Formula  System  Functional  Remark  Result
CCHCHCHCCHCHC* on Rh(111)  -  rev-vdW-DF2  this method missed its lab check  formation energy referenced to gas-phase CH₄ and H₂ 7.41 eV
interstitial hydrogen near the interface between GeO₂ and Ge(001)  2.4 Å into the amorphous GeO2 from interface 1, bonded to 1 O at charge +1, bonded to 1 O at charge -1, Fermi level at the VBM of Ge, against H2 molecules  HISS  one site in one model; its depth differs with its charge; not checked against measurements  E_f (q = +1) -0.29 eV
substitutional N at the O site in low-density amorphous InGaZnO₄ (ρ = 5.24 g/cm³)  O site originally coordinated by two Ga (1.81, 1.86 Å) and one Zn (2.00 Å), Fermi level at the CBM, referenced to ½N₂ and ½O₂  DFT-HSE06  a learned potential made the glass; not checked against measurements, and a related check on crystals missed; one site in one model; includes a lasting rearrangement of the glass  E_f (q = +1) 6.11 eV
Mo(CO)2 adsorbed on Mo(111)  -  rev-vdW-DF2  this method missed its lab check  reaction energy to form it from solid molybdenum and gaseous CH₄, H₂O and H₂ 1.81 eV
CH₃C(C)NCCH adsorbate on the Co/Si-terminated CoSi(100) facet  -  optB88-vdW//rev-vdW-DF2  the same calculation in rev-vdW-DF2 missed its lab check  formation energy w.r.t. CH₄(g) + NH₃(g) + H₂(g) 6.63 eV
adsorbed cyclo-CH₂CH₂CHCHCH on hexagonal MoSi₂(101̄1) with Si termination  -  rev-vdW-DF2  this method missed its lab check  formation energy referenced to gas-phase CH₄ and H₂ 4.26 eV
OH adsorbate on the NiSi(111) slab with mixed Ni–Si termination and a pre-existing O adlayer of 10.4 atoms/nm²  1.16 nm² surface supercell  RPBE//rev-vdW-DF2  the same calculation in rev-vdW-DF2 missed its lab check on clean surfaces; the surface itself rearranges; the layer rearranges into a lower form than its reference; the search may have missed a lower arrangement of the layer; may include a further rebuilding of the surface  formation energy referenced to gas-phase H₂O and H₂ -0.99 eV; ΔE_ads relative to the clean surface (positive = weaker adsorption) 0.09 eV
amorphous Ga₂O₃ containing one interstitial N₂ molecule  site next to a void, relaxing at q = 0 to an N₂ molecule with no N–metal bonds, Fermi level at the CBM, referenced to gas-phase N₂  DFT-HSE06  a learned potential made the glass; not checked against measurements; without dispersion; one site in one model  E_f (q = 0) 0.21 eV
Al(CH₂CHCH₂) adsorbate on the Al/Co-terminated CoAl(110) facet  -  RPBE//rev-vdW-DF2  the same calculation in rev-vdW-DF2 missed its lab check  energy of formation from Al(s), CH₄(g) and H₂(g) 2.50 eV
Cl_O in amorphous In-Ga-Zn-O (In:Ga:Zn = 10:1:1)  at an O site originally bonded to In at 2.08 Å, Zn at 2.09 Å, In at 2.11 Å, In at 2.52 Å, Fermi level at the conduction band minimum, against ½Cl2 and ½O2  HISS  a learned potential made the glass; not checked against measurements; one site in one model; may include the glass's own relaxation; includes a lasting rearrangement of the glass  E_f (q = -1) 3.53 eV
CH₃C(C)CCH* on Ru(0001)  -  RPBE//rev-vdW-DF2  the same calculation in rev-vdW-DF2 missed its lab check  formation energy referenced to gas-phase CH₄ and H₂ 5.73 eV
adsorbed cyclic CCCH₂CH₂CHCHCHCH₂ on the IrAl(110) surface exposing both Al and Ir  -  rev-vdW-DF2  this method missed its lab check  formation energy referenced to gas-phase CH₄ and H₂ 7.28 eV
CH3C(CH)NCCH3 adsorbed on Si-terminated CoSi2(111)  -  RPBE//rev-vdW-DF2  the same calculation in rev-vdW-DF2 missed its lab check  formation energy w.r.t. CH₄(g) + NH₃(g) + H₂(g) 6.83 eV
Al(N(CH3)2)(hfac) adsorbed on Al-terminated θ-CuAl2(001)  hfac: hexafluoroacetylacetonate  rev-vdW-DF2  this method missed its lab check  formation energy (against Al(s), CH4(g), NH3(g), H2O(g), HF(g) and H2(g)) 6.89 eV
Ti(cyclo[CCHCHCHCHCH]) adsorbed on Si/Ti-terminated Ti5Si3(0001)  -  rev-vdW-DF2  this method missed its lab check; the program warned about an electronic state  energy of formation from Ti(s), CH₄(g) and H₂(g) 4.59 eV
Se vacancy near the interface of amorphous HfO2 on monolayer WSe2  1.6 Å into the monolayer WSe2 from interface 2, at a site bonded to 3 W, Fermi level at the VBM of monolayer WSe2, against trigonal Se  r2SCAN+rVV10  one site in one model; not checked against measurements  E_f (q = 0) 2.97 eV; E_f (q = -1) 4.00 eV; E_f (q = -2) 5.51 eV
Pt(MeCp)(CH3)2 adsorbed on Pt(111)  -  rev-vdW-DF2  this method missed its lab check  energy of formation from Pt(s), CH₄(g) and H₂(g) 6.05 eV
CHC(CF3)O adsorbed on Ir(211)  -  r2SCAN+rVV10//rev-vdW-DF2  the same calculation in rev-vdW-DF2 missed its lab check  formation energy w.r.t. CH₄(g) + H₂O(g) + HF(g) + H₂(g) 4.30 eV
CH₃CH₂CH₂ on Si-terminated HfSi(210) (b < c < a setting)  -  r2SCAN+rVV10//rev-vdW-DF2  the same calculation in rev-vdW-DF2 missed its lab check  formation energy referenced to gas-phase CH₄ and H₂ 1.86 eV
O-vacancy defect near the interface of an amorphous SiO₂ film on amorphous InGaZnO₄ (model #2)  site with 1 Ga, 1 In and 1 Zn neighbors in amorphous InGaZnO₄, 3.4 Å away from interface 2, electron chemical potential at the a-InGaZnO₄ VBM, with respect to O₂ molecules  HISS  one site in one model; includes a wider rearrangement of the stack; a lower structure may be missing; not checked against measurements  E_f (q = +2) -1.27 eV
one added water molecule (whole or as two hydroxyls) in amorphous Ga-Zn oxide (Ga:Zn = 2:1)  at a site beside a void where it rests at charge 0 as two hydroxyls, with O bonded to Zn at 1.98 Å, Zn at 2.31 Å, and O bonded to Ga at 1.91 Å, Zn at 1.98 Å, Fermi level at the conduction band minimum, against water vapour  DFT-r2SCAN  a learned potential made the glass; not checked against measurements, and a related check on crystals missed; without dispersion; one site in one model; includes a lasting rearrangement of the glass  E_f (q = 0) -0.75 eV
interstitial O in non-crystalline In-Zn oxide of metal ratio In:Zn = 1:2  at a site where it rests at charge 0 as a peroxide ion, with O bonded to Zn at 1.97 Å, In at 2.09 Å, and O bonded to Zn at 2.06 Å, Zn at 2.12 Å, Zn at 2.18 Å, Fermi level at the conduction band minimum, against ½O2  DFT-HSE06  a learned potential made the glass; not checked against measurements, and a related check on crystals missed; a single hole may be bound too weakly; one site in one model; a lower form of another sort isn't counted  E_f (q = -1) 0.62 eV
adsorbed Ru(CH₃)Cl(CO)₃ on Al-terminated RuAl(100)  -  r2SCAN+rVV10//rev-vdW-DF2  the same calculation in rev-vdW-DF2 missed its lab check; some starts fell apart, so it may be short-lived  E_form (ref. Ru(s), CH₄(g), H₂O(g), HCl(g), H₂(g)) 4.53 eV
Ir(CO)₃/IrSi(011), Si-terminated, axes b < a < c  -  RPBE//rev-vdW-DF2  the same calculation in rev-vdW-DF2 missed its lab check  reaction energy to form it from solid iridium and gaseous CH₄, H₂O and H₂ 4.88 eV
interstitial Cl in non-crystalline In-Ga oxide of metal ratio In:Ga = 1:1  mean over sites, Fermi level at the conduction band minimum, against ½Cl₂  HSE06 (relaxed in HSE06)  a learned potential made the glass; not checked against measurements  E_f (q = -1) -0.39 eV
interstitial H near the interface of amorphous Al2O3 on amorphous InGa3Zn2O8  4.0 Å into the amorphous InGa3Zn2O8 from interface 1, bonded to 1 O at charge +1, bonded to 1 Ga + 1 Zn at charge -1, Fermi level at the VBM of amorphous InGa3Zn2O8, against H2 molecules  HISS  one site in one model; not checked against measurements  E_f (q = +1) -3.86 eV
CF₂* on Cu(111)  -  optB88-vdW//rev-vdW-DF2  the same calculation in rev-vdW-DF2 missed its lab check  formation energy w.r.t. HF(g) + CH₄(g) + H₂(g) 3.12 eV
Ta(N(CH3)2) adsorbed on Al-terminated Al3Ta(110)  -  RPBE//rev-vdW-DF2  the same calculation in rev-vdW-DF2 missed its lab check  reaction energy to form it from solid tantalum and gaseous CH₄, NH₃ and H₂ 2.93 eV
RhH(PF₃)₂ on Si-terminated RhSi(011) (MnP prototype, axes b < a < c)  -  rev-vdW-DF2  this method missed its lab check  reaction energy to form it from solid rhodium and gaseous HF, PH₃ and H₂ -5.87 eV
HfH adsorbed on Hf/N-terminated HfN(100)  -  RPBE//rev-vdW-DF2  the same calculation in rev-vdW-DF2 missed its lab check  formation energy relative to Hf(s) and H₂(g) 1.47 eV
interstitial H in non-crystalline In-Zn oxide of metal ratio In:Zn = 1:5  mean over sites, Fermi level at the conduction band minimum, against ½H₂  DFT-HSE06  a learned potential made the glass; not checked against measurements; some of its traps are shallow in r2SCAN, and may ionise in a larger cell  E_f (q = -1) 0.84 eV